1. GaCuIrCa2 (#44), recoil-free γ-ray resonance absorption by iridium-193: r2SCAN δIS (Ir, rel. to Ir metal) 1.00 mm/s
2. SnIrBaGe (#129), recoil-free γ-ray resonance absorption by iridium-193: r2SCAN δIS (Ir, rel. to Ir metal) -0.45 mm/s
3. InCuIrNb (#216), recoil-free γ-ray resonance absorption by iridium-193: r2SCAN δIS (Ir, rel. to Ir metal) 0.69 mm/s, quadrupolar splitting for Ir 0.00 mm/s
4. IrMnHf2 (#123), recoil-free γ-ray resonance absorption by iridium-193: r2SCAN δIS (Ir, rel. to Ir metal) 1.21 mm/s
5. IrGe2 (#140), recoil-free γ-ray resonance absorption by iridium-193: r2SCAN δIS (Ir, rel. to Ir metal) -0.67 mm/s
6. InIrLa (#12), recoil-free γ-ray resonance absorption by iridium-193: r2SCAN δIS (Ir, rel. to Ir metal) 0.87 mm/s
7. Pd5IrTi6 (#71), recoil-free γ-ray resonance absorption by iridium-193: r2SCAN δIS (Ir, rel. to Ir metal) 1.62 mm/s
8. ZnIr2B (#63), recoil-free γ-ray resonance absorption by iridium-193: r2SCAN δIS (Ir, rel. to Ir metal) -0.79 mm/s
9. IrFe4Zr5 (#123), recoil-free γ-ray resonance absorption by iridium-193: r2SCAN δIS (Ir, rel. to Ir metal) 1.44 mm/s
10. InIrY2 (#123), recoil-free γ-ray resonance absorption by iridium-193: r2SCAN δIS (Ir, rel. to Ir metal) 1.65 mm/s
11. K4Rh3IrSe8 (R-3m), 193Ir Mössbauer spectrum: r2SCAN δIS (Ir, rel. to Ir metal) -1.05 mm/s
12. Ir2WTa (#47), recoil-free γ-ray resonance absorption by iridium-193: r2SCAN δIS (Ir, rel. to Ir metal) 0.83 mm/s
13. SrIrSb (Pnma), 193Ir Mössbauer spectrum: r2SCAN δIS (Ir, rel. to Ir metal) -0.20 mm/s
14. Hf6IrAl2 (P-62m), 193Ir Mössbauer spectrum: r2SCAN δIS (Ir, rel. to Ir metal) 2.49 mm/s
15. In3IrSc3Ge2 (#189), recoil-free γ-ray resonance absorption by iridium-193: r2SCAN δIS (Ir, rel. to Ir metal) 0.21 mm/s
16. IrRhFeW (#119), recoil-free γ-ray resonance absorption by iridium-193: r2SCAN δIS (Ir, rel. to Ir metal) 1.05 mm/s